First-principles data

DFT-r2SCAN gives Nb at the coincidence interface of Mo(110) with β-Si3N4(0001) (one solute atom per 1.05 nm², matched at 15:2 surface cells, rotated by 19.5°, Si3N4 strained by 3.6% and 1.5%) (remark: not checked against measurements; an idealized interface, with no sites tried inside the Si3N4; the fracture surfaces are metastable; the parted face has a broken bond, near which the guest sits; includes a transfer of charge that parted faces wouldn't have) a surface segregation energy, substitutional solute in bulk Mo to the Si3N4 fracture surface, negative if bound of -1.46 eV.
DFT-r2SCAN gives As at the Σ11 (332)[1-10] STGB in bcc Mo (area per solute atom of 0.93 nm²) (remark: not checked against measurements) a solute energy at the most stable free-surface site on either side of the fracture, relative to substitutional solution in bulk Mo (negative = segregates) of -2.97 eV.
DFT-r2SCAN gives interfacial Zn at coincident Mo(110)/TiN(001) (0.84 nm² of interface per solute atom, surface cell ratio 12:10, relative rotation 26.2°, residual TiN strain -1.9% / -4.1%) (remark: not checked against measurements; an idealized interface, with no sites tried inside the TiN; the fracture surfaces are metastable) a surface segregation energy, substitutional solute in bulk Mo to the TiN fracture surface, negative if bound of 0.75 eV.
DFT-r2SCAN gives Ru at the coincidence interface of Mo(110) with Ta-terminated WC-type TaN(0001) (one solute atom per 1.05 nm², matched at 15:14 surface cells, rotated by 0.4°, TaN strained by 1.4% and -0.7%) (remark: not checked against measurements; an idealized interface, with no sites tried inside the TaN; the host has moments that may be an artifact) a surface segregation energy, substitutional solute in bulk Mo to the Mo fracture surface, negative if bound of -0.62 eV.